First-principles data

We ran DFT-PBE on orthorhombic MgZnO2 (magnesium zinc oxide) (space group Cmmm, #65) (remark: doubtful: it includes the strain energy of another functional's geometry) and found that its formation energy per atom is -1.90 eV/atom.
We ran DFT-PBE on the (001) surface of Hg2P3Cl (space group C2/c) (11.2 Å film) and found that its ionization potential is 5.10 eV.
When a free-standing 2D crystal of 3R-GaSe (2L) is calculated with PBE0@PBE, the electron affinity is 3.37 eV. In the lab, GaSe (phase not stated) shows an electron affinity of 3.35 eV.
When a C-on-N substitution (C_N) in trigonal AlGaNAs (space group P3m1, #156) (11.1% C doping) is calculated with DFT-PBEsol, the mean density of states in a window of roughly ±0.4 eV centred on EF is 0.141 states/eV per atom.
We ran DFT-PBEsol on Zr2In2CN3 (space group P4/mmm) and found that its cell volume per atom is 12.6 Å^3/atom.
We ran DFT-PBEsol on the (0 1 0) surface plane of ferroelectric orthorhombic ZrO2 (10.1 Å thick film) and found that its ionization potential is 7.08 eV.
When a (110) film of ScInN2 (about 9 Å thick ({100} on the underlying cubic axes), with Al for the outermost Sc) is calculated with DFT-PBEsol, the electron affinity is 4.19 eV.
When the (11-20) surface of Pb3S2Se (space group P-3m1) (8.6 Å film) is calculated with DFT-PBEsol, the ionization potential is 4.69 eV.
When the (1 0 0) surface plane of tetragonal FeCl2 (iron chloride) (space group P42/mnm, #136) (8.9 Å thick film) is calculated with DFT-PBE (remark: not the ground state), the E_surf is 0.01 J/m2.
When a neutral Te vacancy (V_Te) (site 1 of 7) in trigonal Mo3WSeTe7 (space group P3m1, #156) (vs. pure elements, 36 atoms/cell) is calculated with DFT-PBEsol (remark: doubtful: it includes the strain energy of another functional's geometry), the formation enthalpy is 2.25 eV.
We ran DFT-r2SCAN on Nb substituting for Ta in TaVWN3 (space group P-6) (25% Nb) and found that its mean density of states in a window of roughly ±0.4 eV centred on EF is 0.526 states/eV per atom.
When the (0 0 1) surface plane of CrB-type PbBa (9.6 Å thick film) is calculated with DFT-PBEsol, the vacuum work function is 2.99 eV.
We ran PET-MAD-S 1.6 (machine-learned potential) on the (1 0 0) surface plane of tetragonal CuZrSiAs (space group P4/nmm, #129) (9.1 Å thick film) and found that its E_surf is 1.77 J/m2.
When cubic Pb4TeS3 (space group Pm-3m, #221) is calculated with DFT-PBE, the cell volume per atom is 29.7 Å^3/atom.
We ran rev-vdW-DF2 on a sheet of InOBr (space group Pmmn) (2 layers) and found that its ionization potential is 7.27 eV.
We ran MACE-MPA-0+D3(BJ) (machine-learned potential) on monoclinic SiGeN2O (space group P21, #4) and found that its K0 is 87 GPa.
When the (0 0 1) surface plane of rocksalt BiLu (space group Fm-3m, #225) (6.2 Å thick film) is calculated with revPBE (remark: doubtful), the mean density of states in a window of roughly ±0.2 eV centred on EF is 0.092 states/eV per atom.
When the (1 1 0) surface plane of cubic intermetallic HfOs (space group Pm-3m, #221) (6.8 Å thick film) is calculated with DFT-PBE, the mean density of states in a window of roughly ±0.2 eV centred on EF is 0.840 states/eV per atom.
We ran DFT-PBEsol on the (110) surface of FePtNi2 (space group Pmmm) (8.4 Å film) and found that its E_surf is 2.05 J/m2.
When a neutral In-on-Sn antisite in Ag6InSn (space group P4/mmm) (32-atom cell, from the pure elements) is calculated with MACE-MPA-0 (machine-learned potential), the formation enthalpy is -0.15 eV.
We ran rVV10 on a free-standing 2D crystal of rhombohedral GeBi2Te4 (space group R3m, #160) (2L) and found that its cleavage energy Ecl is 0.50 J/m2.
We ran PBE+D3(BJ) on the (0 1 0) surface plane of monoclinic InGa2AlP4 (indium gallium aluminum phosphide) (space group Cm, #8) (5.9 Å thick film) and found that its electron affinity is 4.86 eV.
We ran PBEsol+D3(BJ) on the (0 1 0) surface plane of monoclinic Cd3ZnSe4 (cadmium zinc selenide) (space group Cm, #8) (6.3 Å thick film) (remark: doubtful: it includes the strain energy of another functional's geometry) and found that its E_surf is 0.61 J/m2.
We ran AM05 on the (10-10) surface plane of hexagonal WN (tungsten nitride) (space group P63mc, #186) (5.0 Å thick film) (remark: doubtful: the cells may differ in a second way, such as a distortion that only some of them made, so their differences needn't come from the stated change) and found that its vacuum work function is 4.92 eV. Experimentally, WN (phase not stated) has a work function of 5 eV (capacitor top electrode material).
When a neutral In vacancy (V_In) (site 1 of 2) in trigonal In2GaSb3 (indium gallium antimonide) (space group P3m1, #156) (24-atom simulation cell) is calculated with DFT-PBEsol (remark: doubtful), the mean density of states in a window of roughly ±0.4 eV centred on EF is 0.343 states/eV per atom.
When a neutral O vacancy (V_O) (next to 3 Al) in hexagonal In2GaAlO6 (indium gallium aluminum oxide) (space group P-6m2, #187) (vs. pure elements, 30 atoms/cell) is calculated with PBE+D3(BJ) (remark: doubtful: it includes the strain energy of another functional's geometry), the formation enthalpy is 6.28 eV.
We ran DFT-PBEsol on orthorhombic WMo2Si6 (tungsten molybdenum silicide) (space group C222, #21) (remark: without LO-TO splitting) and found that its highest-frequency Γ mode without LO–TO splitting is 421 cm^-1.
When the (11-20) surface plane of trigonal MgHgZn2S4 (magnesium mercury zinc sulfide) (space group P3m1, #156) (5.9 Å thick film) is calculated with HSE06@PBE, the calculated VBM–CBM gap is 3.23 eV.
When a (110) film of HfCd (about 9 Å thick ({100} on the underlying cubic axes), with Tl for the outermost Cd) is calculated with DFT (LDA), the mean density of states in a window of roughly ±0.2 eV centred on EF is 0.929 states/eV per atom.
We ran PBE+D3(BJ) on a free-standing 2D crystal of bulk Janus 3R-MoSSe (1L) and found that its cleavage energy Ecl is 0.57 J/m2.
We ran PBE0@PBE on hexagonal ZnSe and found that its calculated minimum direct energy gap is 3.131 eV. In experiments on ZnSe (P63mc), the band gap is 2.83 eV (wurtzite, 300 K, direct).
When a free-standing 2D crystal of BiScSb2Te6 is calculated with r2SCAN+rVV10 (remark: doubtful), the ionization potential is 5.66 eV.